{"compound": "Zr₃Rh₂Ir", "space_group": "Cmmm", "method": "r²SCAN", "ε_1 at 633 nm": -4.7, "optical dielectric constant (imaginary part, 633 nm)": 10}
{"compound": "ScCoB2", "space_group": "Pnma", "method": "r²SCAN", "volume-normalized absorption cross section of a small nanosphere in water (400–700 nm) [μm²/μm³]": 13, "volume-normalized absorption cross section of a small nanosphere in water (700–1350 nm) [μm²/μm³]": 4.1}